Pb3ZrO5 (P-1) | r2SCAN+rVV10 | enthalpy of formation: -2.1 eV atom⁻¹
Pd3FeSc4Sb4 (P-43m) | r2SCAN+rVV10 | magnetic moment per atom: 0.1 Bohr magnetons per atom
GaIrMn6 (Fm-3m) | DFT-r2SCAN | mass density: 8.72 g cm⁻³ | formation energy with respect to competing phases: 42 meV/atom | energy of cohesion: 3.89 eV atom⁻¹ | density of states at the Fermi level: 0.75 per eV per atom
BeWO4 (I41/amd) | DFT-r2SCAN | enthalpy of formation: -2.4 eV atom⁻¹